Simulation summary

[r2SCAN meta-GGA] tetragonal Ti3GeSi5 [I4mm]: formation energy = -0.3 eV per atom
[HSE06 hybrid DFT] orthorhombic Zr2AgAuIn4 [Amm2]: volume = 21 Å³ per atom